First-principles data

compound & symmetry & system & functional & remark & result \\
\hline
Co(acac)3 adsorbed on Co/Si-terminated CoSi2(110) & - & acac: acetylacetonate & rev-vdW-DF2 & this method missed its lab check & energy of adsorption (negative = exothermic) -1.95 eV; formation energy relative to Co(s), CH₄(g), H₂O(g) and H₂(g) 14.02 eV \\
Mo₂C & Pbcn & vacancy-mediated Fe diffusion, on Mo's site, paired with a vacancy of Mo, axes a < c < b & PBEsol on r2SCAN geometries & not checked against measurements; activation energies built on it missed their lab check & migration energy along [100] 2.66 eV; E_m (3D), upper bound 2.92 eV; maximum saddle-point energy of the dopant-moving jumps, with the lowest dopant–vacancy pair as zero 2.11 eV \\
silicon vacancy (V_Si) in the vicinity of the Si(001)-Al₂O₃ interface & - & 3.0 Å into the Si from interface 2, the lower (001) face of Si against Al2O3, at a site bonded to 4 Si & HSE & one site in one model & total spin magnetization in charge state -1 1 μ_B; shortest distance between Si atoms on opposite sides of the vacancy, charge state -1 2.74 Å; largest Hirshfeld atomic magnetic moment, on Si, in charge state -1 0.46 μ_B \\
bare α-Al2O3(0001) & - & C atom (bonded to 3 H and C; C-C 1.54 Å) of intact adsorbed Ta(NtBu)(NEt2)3, coverage 0.73 per nm² & PBEsol ΔSCF on r2SCAN+rVV10 geometries & not checked against measurements; partly dissociated, with a bond stretched by over 18% & core-level C 1s binding-energy shift (relative to C bonded to 3 H and C in gaseous Ta(NtBu)(NEt2)3, 1.53 Å from its heavy neighbour) 0.70 eV \\
Cr₃Si & Pm3̄n & anti-site disordering, long-range order parameter 0.75, where 1 is ordered and 0 random, begun with parallel moments & GGA-PBEsol & - & DOS at E_F 0.79 states/(eV atom); E − E_perfect per atom 0.126 eV/atom \\
a-InGaZnO₄ at a low density of 5.53 g/cm³ & - & O atom (neighbours Ga at 1.85 Å (which has 4 O), Ga at 1.87 Å (4 O), In at 2.21 Å (5 O); 2.94 Å from the defect) at an O vacancy (charge 0; the missing O was bonded to 2 In and 1 Ga; nearest metals Ga at 1.8 Å, In at 1.8 Å, In at 2.7 Å, Ga at 2.9 Å and Zn at 3.3 Å), 1 eV broadening, energy scale calibrated to ZnO's measured peak & r2SCAN with a full core hole & such values missed their lab check; a learned potential made the glass & O K-edge onset energy (σ = 0.25 Mb) 532.20 eV; absorption-weighted mean photon energy ⟨E⟩ at the O K edge from 528 to 548 eV 538.84 eV; O K-edge NEXAFS peak position (1st of 4) 534.8 eV; energy position of oxygen K-edge XANES peak 2 of 4 539.0 eV; E_peak (O K-edge absorption, peak 3 of 4) 542.3 eV; X-ray absorption peak energy E_p (O K edge, 4th of 4 peaks) 545.2 eV \\
zinc-blende SiC & - & Ni-for-Si substitution (Ni_Si), 3C polytype, charge +1, spin 1/2, about C3v symmetry, nucleus: C with 3 Si at 1.89 to 1.91 Å and 1 Ni at 1.93 Å, 1.93 Å from the atom with the most spin, mean of 3 alike & PBEsol on HSE06 geometries & - & carbon-13 contact hyperfine coupling 3.51 MHz; dipolar part of the ¹³C hyperfine interaction, (A∥ − A_iso)/2 -2.53 MHz; integrated spin magnetization in the atom's Voronoi volume 0.042 electrons \\
CNH surface species on a Ni₂Al₃(101̄1) slab with aluminum termination & - & - & rev-vdW-DF2 & - & adsorbate net charge from Bader charge analysis -2.86 e; ΔΦ upon adsorption (1 adsorbate per 1.21 nm²) -0.13 eV; harmonic ν_max of the adsorbate 3345 1/cm \\
the reaction Mo(C6H6)2(g) + 24 H2O(g) → Mo(s) + 12 CO2(g) + 30 H2(g) & - & - & rev-vdW-DF2 & this method missed its lab check, putting depositions too far uphill & reaction energy from total electronic energies 9.60 eV; reaction free energy ΔG(T = 200 °C, p_i = 1 bar for each gas) -4.23 eV; reaction free energy ΔG(T = 300 °C, p_i = 1 bar for each gas) -6.03 eV; reaction free energy ΔG(T = 400 °C, p_i = 1 bar for each gas) -7.91 eV \\
isolated Pd adatom at a close-packed step of the Pd(100) surface & - & - & RPBE & the same calculation in r2SCAN+rVV10 missed its lab check on metal adatoms; the slab's magnetism may be an artefact & adsorption energy at the base of the step, with respect to an isolated atom (negative means binding) -2.839 eV \\
wurtzite AlN & P63mc & Zr on Al's site next to a vacancy of N, charge +1, spin 1/2, about Cs symmetry, nucleus: Zr with 4 N at 2.04 to 2.79 Å, part of the defect and with the most spin & PBEsol on HSE06 geometries & - & integrated spin magnetization in the atom's Voronoi volume 0.418 electrons \\
amorphous Ga-Zn oxide (Ga:Zn = 1:2) & - & O atom (neighbours Ga at 1.88 Å (which has 4 O), Zn at 1.95 Å (4 O), Zn at 1.99 Å (4 O)), defect-free, quenched sample 2, 1 eV broadening, energy scale calibrated to ZnO's measured peak & r2SCAN with a full core hole & not checked against measurements; a learned potential made the glass & O K-edge σ_abs at peak 1 of 4 1.01 Mb; O K-edge absorption cross section at the 2nd of 4 peaks 0.90 Mb; peak absorption cross section σ_peak at the oxygen K edge (3rd peak out of 4) 0.39 Mb; maximum cross-section of the 4th of 4 peaks in the O K-edge absorption spectrum 0.42 Mb \\
manganese substituted on a Si site at the CSL interface between C54-type TiSi₂(001) and N-terminated wurtzite AlN(0001̄) & - & substituting on the most compressed Si site, one solute atom per 0.79 nm², matched at 4:9 surface cells, rotated by 0.1°, AlN strained by 2.5% and 1.9%, with a the shortest axis and c the longest & r²SCAN & not checked against measurements; an idealized interface, with no sites tried inside the AlN & segregation energy relative to a substitutional site in bulk TiSi₂ (negative = favorable segregation) -0.10 eV \\
Mo_i in amorphous TiSi₂O₆ & - & charge +3, Fermi level at mid-gap, mean over cells' lowest sites & DD-PBE0 on r2SCAN geometries & not checked against measurements; a learned potential made the glass & solution energy (atomic Mo reference) -4.91 eV \\
α-cristobalite SiO2(101) with 4.9 single silanols per nm² & - & band of the O-H stretch of OH bonded to Hf and Si (one mode per cell) at the reacting site before the step Hf-O-H* + Hf(NMe2)4 → Hf-O-Hf(NMe2)3* + HNMe2 (earlier: HfCl4 binds at O-H and loses Cl as HCl, then H2O replaces the grafted group's Cl with OH, releasing HCl (three times)), 1.6 nm² cell & rev-vdW-DF2 & such values missed their lab check in r2SCAN+rVV10 & ω_harm 3574 1/cm \\
interstitial Fe near the interface of SiO2 on Si(001) (model 2) & - & 1.5 Å into the Si from interface 1, bonded to 4 O at charge +2, bonded to 6 Si at charge -2 & r²SCAN & one site in one model; includes a wider rearrangement of the stack; the defect moves or rebonds away from this site; a charge may be bound only by the small cell & thermodynamic transition level ε(+1/0) relative to the Si valence band maximum 0.23 eV \\
freestanding (111)-oriented Hf₀.₅Zr₀.₅O₂ thin film 6 cation layers thick, cut from the ferroelectric orthorhombic Pca2_1 phase & - & polar axis c, Hf and Zr in alternate planes, with 1 × (OH⁻ added on the positive face and H⁺ added on the negative face), doped with 2 N for O and 1 O vacancy per 45 Å² cell, dopants in the outermost cation layer at the polarization's positive face & PBEsol on r2SCAN+rVV10 geometries & not checked against measurements; includes a lasting rearrangement of the host & solution energy with NH₃ consumed and H₂O released 1.918 eV per N \\
a-Ga-Zn-O (cation ratio Ga:Zn = 1:5) & - & Zn atom (bonded to 4 O at 1.95 to 2.04 Å), defect-free, quenched sample 5 & HSE06 on r2SCAN geometries & such values missed their lab check; a learned potential made the glass & C_Q(⁶⁷Zn) -17.4 MHz \\
CH₃ on Al/Rh-terminated RhAl(110) in the presence of preadsorbed rhodium (15.8 × 10¹⁴ atoms/cm²) & - & 1.01 nm² cell & rev-vdW-DF2 & this method missed its lab check on clean surfaces & energy of adsorption (negative = exothermic) -2.42 eV; coverage-induced change in adsorption energy from the clean surface (positive if weaker) -0.49 eV \\
the reaction NiCp2(g) + 25/2 O2(g) → Ni(s) + 10 CO2(g) + 5 H2O(g) & - & - & RPBE//rev-vdW-DF2 & this method missed its lab check, putting depositions too far uphill & reaction energy from total electronic energies -52.78 eV; reaction free energy ΔG(T = 200 °C, p_i = 1 bar for each gas) -53.03 eV; reaction free energy ΔG(T = 300 °C, p_i = 1 bar for each gas) -53.17 eV; reaction free energy ΔG(T = 400 °C, p_i = 1 bar for each gas) -53.31 eV \\
dissociation of adsorbed HCOOH into adsorbed HCOO and H on Ir(111) at an EtCp precoverage of 1.9 nm⁻² & - & 1.61 nm² cell & RPBE//rev-vdW-DF2 & any barrier to entering the layer is left out & apparent activation energy relative to the gas-phase reactant 0.55 eV \\
tetragonal GeO₂ & - & Cr-for-Ge substitution (Cr_Ge), in its lowest form at each charge & DD-r2SCAN & not checked against measurements & trace of the relaxation volume tensor for q = -1, E_F at the VBM 3.5 Å3; relaxation volume in charge state -1 with the Fermi level at the conduction band minimum -4.9 Å3 \\
O monovacancy close to the am-Al₂O₃/beta-Ga₂O₃(2̄01) heterointerface & - & 5.0 Å into the amorphous Al2O3 from interface 1, at a site bonded to 3 Al & r²SCAN & one site in one model; one charge is only metastable; a lower structure may be missing; the same calculation in HSE06 missed its lab check & (+2/+1) defect level above E_V of β-Ga₂O₃ 4.10 eV; (+2/0) defect level above E_V of β-Ga₂O₃ 3.70 eV \\
Nb₄N₃ & I4/mmm & Zn impurity, rich limits set by the pure elements or spontaneous vacancies, ignoring other compounds & PBEsol on r2SCAN geometries & not checked against measurements; this route is in doubt & Nb-rich equilibrium activation enthalpy of interstitial diffusion, with its most stable site as the zero of energy 4.87 eV; N-rich equilibrium activation enthalpy of interstitial diffusion, with its most stable site as the zero of energy 6.91 eV \\
Pca2₁ ZrO₂ with an uncompensated oxygen-vacancy concentration of 3.12% of the O sublattice & - & clamped to the polar phase's (111) plane at -2% biaxial strain, in its own lowest orientation, Zr32O62 cell & r2SCAN+rVV10 & - & cell volume divided by the number of cation sites 32.93 Å3; average in-plane normal stress, (σ_1 + σ_2)/2, tension positive -8.4 GPa \\
intermediate formed during In–N scission of the InN model cluster InF₂(H₂O)-NHIn(OH)₂(H₂O) by aqueous HCl & - & 3 further explicit waters, etchant at 1 mol/L, its parts already together, a path on which the metal first binds the new group; at this point: with the bond whole and a new group other than water on the metal & ωB97M-V/SMD//B3LYP-D4 & - & In–N(leaving group) Wiberg bond index 0.43; q_IAO(central In) 1.47 e; IAO charge on the leaving N -1.01 e; Wiberg bond index of the newly formed In–Cl bond 0.64 \\
baddeleyite (ZrO₂) & - & Ca-N pair (Ca_Zr–N_O), charge +2, spin 1/2, on the O site with 3 Zr at a mean 2.09 Å, about C1 symmetry, nucleus: N with 2 O at 1.33 to 1.37 Å, 2 Zr at 2.48 to 2.58 Å and 1 Ca at 2.94 Å, part of the defect and with the most spin & HSE & - & a_iso(¹⁴N) 41.4 MHz; nitrogen-14 anisotropic hyperfine parameter (A∥ − a)/2 40.2 MHz; ¹⁴N quadrupole coupling constant e²qQ/h 4.90 MHz; quadrupolar asymmetry parameter η_Q 0.39; integrated spin magnetization in the atom's Voronoi volume 0.650 electrons; net s-electron spin within the atom's projector augmented-wave sphere 0.022 electrons \\
pre-reactive complex for gas-phase ligand exchange between WH(O)F₃ and BH₃ to form WH₂(O)F₂ and BH₂F & - & singlet & ωB97X-D3(BJ) & - & interatomic distance R(W-F) for the bond cleaved during the reaction 1.87 Å; bond order (Mayer) of the W–F bond broken on going from reactants to products 0.99; interatomic distance R(B-H) for the bond cleaved during the reaction 1.25 Å; bond order (Mayer) of the B–H bond broken on going from reactants to products 0.65; W–H distance (bond formed in the reaction) 2.03 Å; MBO of the W–H bond that forms in the reaction 0.29 \\
the gas-phase abstraction Al(CH3CH(CH3)O)(CH3)2 + NH2 → Al(CH3CH(CH3)O)(CH2)(CH3) + NH3 & - & - & PW6B95-D3(BJ)//ωB97X-D3(BJ) & the same calculation in ωB97M-V missed its lab check on activation energies & enthalpy barrier at 298 K with respect to the free reactants on the doublet potential energy surface -29.3 kJ mol⁻¹ \\
V₂N & P3̄1m & vacancy-mediated Ag diffusion, on V's site, paired with a vacancy of V, rich limits set by the pure elements or spontaneous vacancies, ignoring other compounds & PBEsol on r2SCAN geometries & the same calculation in r2SCAN missed its lab check; diffusion in real samples may be far faster & diffusion activation energy at the equilibrium vacancy concentration under V-rich conditions 5.30 eV; diffusion activation energy at the equilibrium vacancy concentration under N-rich conditions 3.61 eV \\
short-circuited RhAl/PbZr₀.₅Ti₀.₅O₃/RhAl (001) heterostructure with Rh-terminated RhAl and with PbZr₀.₅Ti₀.₅O₃ in the tetragonal P4mm phase & - & 17 cation planes thick, ending in PbO, ordered alloy, CsCl-type RhAl strained to fit the film, abrupt single-domain model, planes counted from the interface that the polarization points away from & r2SCAN+rVV10 & not checked against measurements; the electrode is strained by up to 5.2% & plane-resolved DOS at E = E_F in cation plane no. 1 0.096 per eV per cation; plane-resolved DOS at E = E_F in cation plane no. 2 0.020 per eV per cation; plane-resolved DOS at E = E_F in cation plane no. 3 0.0047 per eV per cation; plane-resolved DOS at E = E_F in cation plane no. 4 0.00079 per eV per cation; plane-resolved DOS at E = E_F in cation plane no. 5 0.00024 per eV per cation; plane-resolved DOS at E = E_F in cation plane no. 6 2.9e-05 per eV per cation \\
loss of one H atom from adsorbed HCHO to the Si/Ti-terminated Ti₅Si₃(0001) surface, leaving HCO* and H* & - & - & rev-vdW-DF2 & not checked against measurements; the program warned about an electronic state & reaction energy with each species adsorbed separately -1.19 eV \\